HSE06 on r2SCAN+rVV10 geometries predicts that a (110)-stacked superlattice of MgO and BeO, both in the sodium chloride structure (alternating 2 and 2 cation planes, zero stress) (remark: not checked against measurements; the rock-salt cell is probably only metastable) has an energy relative to 0.5 rock-salt MgO + 0.5 wurtzite BeO of 421.7 meV per formula unit.